Computed values

We ran rigid-ion Morse (force field) on Fe2O3 (space group No. 167) ((10-10) in-plane biaxial strain of +1.5%, no out-of-plane cell relaxation) and found that its strain energy is 6.784 meV/atom and its ⟨σ_∥⟩ (tension positive) is 7.369 GPa. We ran r²SCAN on B2 CuZr ((111) in-plane biaxial strain of +2%, no out-of-plane cell relaxation) (remark: doubtful: the average over energy may be far from the value at the Fermi level itself, and can even change the other way) and found that its mean density of states in a window of roughly ±0.2 eV centred on E_F is 1.425 states/eV per atom. We ran PET-OMAD-S+D3(BJ) (machine-learned potential) on CuPt-ordered InP0.5As0.5 (space group No. 160) and found that its volume is 26.0 Å³ per atom. When LiNiRuO4 (space group No. 4) is calculated with r²SCAN, the total magnetic moment per atom is 0.00 μB/atom. When Ga3P2As (space group Cm) (Imm2 order) is calculated with PET-OMat-S (machine-learned potential), the volume is 21.8 Å³ per atom. When CuAlTe2 (space group No. 122) (+2.4% strain along the [110] axis, no transverse cell relaxation) is calculated with HSE, the theoretical bandgap energy is 1.82 eV. In experiments on unstrained CuAlTe2 (chalcopyrite, I-42d), the band gap is 2.06 eV (300 K). When SnF2 (space group No. 136) is calculated with GGA-PBEsol (remark: without LO-TO splitting), the highest optical phonon frequency at Γ is 352 cm-1. We ran GGA-PBE on a 2D form of AsSbSeTe2 (biaxial strain ε_∥ = +1.5%) and found that its electron affinity is 4.52 eV. When rhombohedral LaFeO3 (P = 2 GPa) is calculated with GGA-PBEsol, the average electron effective mass is 1.25 m0. When Hg3SeTe2 (space group No. 156) is calculated with LDA, the formation enthalpy is -0.17 eV/atom. We ran GGA-PBE on RuPdGe2 (space group No. 31) (under biaxial strain of -0.75% in the (100) plane) and found that its volume is 15.5 Å³ per atom. We ran GGA-PBE on ordered ZnSe0.5Te0.5 (space group No. 156) and found that its theoretical bandgap energy is 0.59 eV. Measurements on ZnSe0.5Te0.5 (alloy, F-43m) find a band gap of 2.3 eV. We ran GGA-PBEsol on ordered CoAgIn1.5Al1.5 (space group No. 6) ((001) in-plane biaxial strain of -4.5%, no out-of-plane cell relaxation) and found that its ⟨σ_∥⟩ (tension positive) is -14.23 GPa. When AgInBi2 (space group No. 71) (under biaxial strain of -2% in the (001) plane) is calculated with GGA-PBE, the maximum first-shell Bi–neighbour separation r_max is 3.470 Å and the relative change in the (001) interplanar spacing is 2.687 %. We ran PET-OMAD-S (machine-learned potential) on NaCl-type AlAs and found that its energy difference ΔE with respect to the zincblende phase is 203.5 meV/atom. When cubic SrTiO3 (space group Pm-3m) (started as Pm-3m) is calculated with HSE (remark: doubtful: it includes the strain energy of another functional's geometry), the energy difference ΔE with respect to the P4mm phase is 0.03 meV/atom.